CaAg in P4/mmm by DFT (PBE) (remark: doubtful: the cell and its end members may not have kept one structure) => energy of mixing from Ca and Ag in the Fm-3m structure -320.4 meV/atom